DFT results

| Crystal | Symmetry | System | Functional | Remark | Result |
|---|---|---|---|---|---|
| InBSb$_2$ | P-4m2 | +0.8% uniaxial strain along [001] | PET-MAD-S 1.6 (machine-learned potential) | - | average volume per atom 25.6 Å3/atom |
| BaMn$_2$Sb$_2$ | I4/mmm | +2% uniaxial strain along [100] | DFT-HSE06 | not the ground state; doubtful | average volume per atom 30.0 Å3/atom |
| Ni$_3$Zn$_3$Al | R-3m | - | DFT-r2SCAN | doubtful | DOS within ~0.2 eV of E$_F$ 0.339 states/eV per atom |
| H$_2$HgNCl | Pmma | +0.5% uniaxial strain along [010] | r2SCAN+D3(BJ) | - | average volume per atom 15.0 Å3/atom |
| WTeCl$_4$ | P-1 | - | DD-r2SCANH | - | calculated band gap E$_g$ 1.69 eV |
| CdHgSeTe | Pm | -1.6% uniaxial strain along [001] | DFT-PBEsol | - | lowest ω$_{opt}$(Γ) (< 0 if imaginary) 19.54 cm-1 |
| Sr2TiSnO6 | I4/m | - | r2SCAN+rVV10 | - | ΔE$_f$ -3.04 eV atom⁻¹ |
| Ru$_2$IrNi$_2$Al$_5$ | P4mm | - | DFT-r2SCAN | - | DOS within ~0.2 eV of E$_F$ 0.385 states/eV per atom |
| Al$_2$SiS | I-42d | -2% uniaxial strain along [100] | DFT-r2SCAN | - | average volume per atom 21.4 Å3/atom |
| aluminum monoxycarbide (Al$_2$CO) | I-42d | - | DFT-PBEsol | - | ΔE$_f$ -1.27 eV atom⁻¹ |
| LiFeI4 | I-4 | - | HISS | not the ground state | calculated band gap E$_g$ 2.66 eV |
| Mn$_2$AlPb | I4mm | - | OFR2 | - | ΔE$_f$ 0.18 eV atom⁻¹ |
| Li$_4$CuNBrCl | Imm2 | - | PET-OMat-S (machine-learned potential) | - | ΔE$_f$ -1.06 eV atom⁻¹ |
| AuS$_2$Br | C222$_1$ | - | rVV10 | without LO-TO splitting | top zone-centre optical mode 595 cm-1 |
| Rb2TlInO4 | P2/m | -1% biaxial strain in the (010) plane | DFT-PBEsol | - | energy relative to the unstrained structure 1.528 meV atom⁻¹; mean biaxial stress (tension positive) -1.552 GPa |
| MgHg$_5$Se$_4$Te$_2$ | P3m1 | -2% biaxial strain in the (0001) plane | DFT-r2SCAN | - | lattice constant a 4.353 Å; c 22.17 Å; mass density 7.294 g/cm³; mean NN distance 2.674 Å; smallest first-neighbour distance of tellurium 2.782 Å; d$_{max}$ from Te to its first coordination shell 2.827 Å |